{"compound": "cubic antiperovskite lithium oxide bromide", "method": "DFT (PBE)", "density [g/cm³]": 3.06, "energy above competing phases [meV/atom]": 38, "cohesive energy [eV/atom]": 3.56}
{"compound": "tetragonal CoNiH2", "space_group": "P4/mmm, tetragonal", "method": "r2SCAN meta-GGA", "density [g/cm³]": 7.78, "energy above competing phases [meV/atom]": 85, "cohesive energy [eV/atom]": 3.44, "states at Fermi level [per eV per atom]": 0.49}
{"compound": "NbNiB", "space_group": "Pnma", "method": "r2SCAN meta-GGA", "density [g/cm³]": 8.21, "energy above competing phases [meV/atom]": -14, "cohesive energy [eV/atom]": 6.38, "states at Fermi level [per eV per atom]": 0.13}
{"compound": "cubic RbTlCl2", "space_group": "Fd-3m, cubic", "method": "r2SCAN meta-GGA", "density [g/cm³]": 4.31, "energy above competing phases [meV/atom]": 5, "cohesive energy [eV/atom]": 3.05}
{"compound": "rhombohedral ferric fluoride", "space_group": "R3, rhombohedral", "experimental value": "FeF3 (D0_12, R-3c): density = 3.52 g/cm³", "method": "r2SCAN+U", "density [g/cm³]": 3.81}
{"compound": "Ru2HfSi", "space_group": "Fm-3m", "method": "r2SCAN meta-GGA", "density [g/cm³]": 11.69, "energy above competing phases [meV/atom]": -82, "cohesive energy [eV/atom]": 6.75}
{"compound": "orthorhombic NiMn2Cl6", "space_group": "Pnnm, orthorhombic", "method": "r2SCAN+U+rVV10", "density [g/cm³]": 3.36, "energy above competing phases [meV/atom]": 29}
{"compound": "LiCo5O8", "space_group": "F-43m", "method": "r2SCAN+U", "density [g/cm³]": 5.56, "energy above competing phases [meV/atom]": 7}